| compound | case | method | remark | log10 k (k in s⁻¹, reaction from the adsorbed state, 25 °C) | log10 k (k in s⁻¹, reaction from the adsorbed state, 250 °C) | log10 k (k in s⁻¹, reaction from the adsorbed state, 600 °C) |
|---|---|---|---|---|---|---|
| a-SiO<sub>2</sub> (1.4 free OH nm⁻²) | etch step (*O)SiF3 + HF(g) + HF(g) → *OH + HF(g) + SiF4(g) (HF breaking the last Si-O back bond, with a second HF as the proton's relay; once the site has reacted with 2 HF), surface Si with pre-reaction bonds to F of 1.56, 1.57 and 1.58 Å and to O of 1.59 Å, of which the 1.59 Å one breaks, lateral cell area 1.45 nm² | transition-state theory on HSE06-D3(BJ)//r2SCAN+rVV10 with a ωB97M-V cluster correction | r2SCAN+rVV10 missed its lab check on barriers; a lower path may exist; one patch of a glass that a learned potential made; one site of one small amorphous model; the barrier may be largely the molecule's release from another site; the surface is metastable, as it has a lower form | -12.4 | -1.8 | 3.8 |